Computed values

[rev-vdW-DF2] a 6-layer stack of MoSe2 in AbA BcB AbA BcB AbA BcB stacking, sites lettered from the bottom, anions in capitals (remark: not checked against measurements): atom-averaged electrostatic potential of layer 2 minus that of layer 1 (counting from the bottom) = -40.8 mV, atom-averaged electrostatic potential of layer 3 minus that of layer 2 (counting from the bottom) = 50.1 mV, atom-averaged electrostatic potential of layer 4 minus that of layer 3 (counting from the bottom) = -50.0 mV, atom-averaged electrostatic potential of layer 5 minus that of layer 4 (counting from the bottom) = 50.1 mV, atom-averaged electrostatic potential of layer 6 minus that of layer 5 (counting from the bottom) = -61.6 mV
[DFT-LDA] 5-layer stack of WS2 in AbA BcB CaC AcA CbC stacking, atomic planes listed from the bottom, A/B/C for anions and a/b/c for cations (remark: not checked against measurements): atom-averaged electrostatic potential of layer 2 minus that of layer 1 (counting from the bottom) = -66.8 mV, atom-averaged electrostatic potential of layer 3 minus that of layer 2 (counting from the bottom) = -79.1 mV, atom-averaged electrostatic potential of layer 4 minus that of layer 3 (counting from the bottom) = -0.8 mV, atom-averaged electrostatic potential of layer 5 minus that of layer 4 (counting from the bottom) = -90.0 mV